When an SnS-type monolayer of PbGeSSe (Ge and Se above, Pb and S below) (uniform polarization reversal at fixed lattice) is calculated with DFT (PBEsol) (remark: not checked against measurements), the activation barrier for polarization switching is 17.17 meV per 4-atom cell.
When an SnS-type monolayer of SnSiSe₂ (Si and Se above, Sn and Se below) (uniform polarization switching, lattice not relaxed along the path) is calculated with r2SCAN meta-GGA (remark: not checked against measurements; the gap closes away from the polar form, so it's sensitive to the k-mesh), the activation barrier for polarization switching is 725.51 meV per 4-atom cell.
When an SnS-type monolayer of Ge₂STe (Ge and S above, Ge and Te below) (uniform polarization switching, lattice not relaxed along the path) is calculated with HSE06 on r2SCAN+rVV10 geometries (remark: not checked against measurements; not at this method's own saddle), the activation barrier for polarization switching is 401.21 meV per 4-atom cell.